First-principles data

formula & system & theory & work function Φ [eV] \\
\hline
Ni$_{2}$PdCo$_{2}$ & thin film exposing the (10$\bar{1}$1) face, approximately 9 Å thick, indexed in the ordered unit cell, with Cu on the outermost Pd sites & AM05 & 4.28 \\